Calculated properties

Within ωB97M-V/SMD//B3LYP-D4 with no outer waters, aqueous-phase [CeF₂(H₂O)₆]+ (dodecahedral, doublet) is found to have a smallest WBI between Ce and a bonded F atom of 0.68, a largest Ce–F Wiberg bond order of 0.69, a minimum cerium–water Wiberg bond index of 0.23 and a maximum Ce–OH₂ Wiberg bond index of 0.26.